Calculated properties

- ZnAl2Te4 in I-4, (100) surface: band alignment in G0W0 (on r2SCAN's bands) G0W0 ionization potential 7.01 eV, one-shot GW electron affinity at the most stable facet 4.07 eV
- ZnSbO3F in Immm, (010) surface: band alignment in G0W0 (on r2SCAN's bands) G0W0 ionization potential 9.87 eV, one-shot GW electron affinity at the most stable facet 6.18 eV
- triclinic Bi2Sc3SbO12 (11-1) in No. 2: band alignment in G0W0 (on r2SCAN's bands) (remark: about 0.7 eV less on a face of like energy) G0W0 ionization potential 8.89 eV, one-shot GW electron affinity at the most stable facet 6.05 eV
- tetragonal ZnGaIO6 (110) in No. 102, atoms: as cut: band alignment in G0W0 (on r2SCAN's bands) G0W0 ionization potential 10.11 eV, electron affinity from one-shot GW 7.21 eV
- CdF2 in P42/mnm, (110) surface: band alignment in G0W0 (on r2SCAN's bands) G0W0 ionization potential 10.92 eV, one-shot GW electron affinity at the most stable facet 4.40 eV [experimental value: CdF2 (Fm-3m): ionisation energy = 11.7 eV (photoemission threshold, Ar-sputtered and annealed surface, UPS); CdF2 (fluorite, Fm-3m): electron affinity = 4 eV (single crystal, photoemission yield)]
- trigonal Ga2O3 (0001) in No. 164: band alignment in G0W0 (on r2SCAN's bands) (remark: the crystal distorts in a learned potential) G0W0 ionization potential 10.09 eV, one-shot GW electron affinity at the most stable facet 7.48 eV [experimental value: Ga2O3 (C2/m): electron affinity = 4 eV]
- InBrF2 in Imma, (110) surface: band alignment in G0W0 (on r2SCAN's bands) (remark: about 0.4 eV less on a face of like energy) G0W0 ionization potential 9.12 eV, one-shot GW electron affinity at the most stable facet 6.02 eV
- ZrVReO8 in P21, (001) surface: band alignment in G0W0 (on r2SCAN's bands) G0W0 ionization potential 9.82 eV, one-shot GW electron affinity at the most stable facet 6.27 eV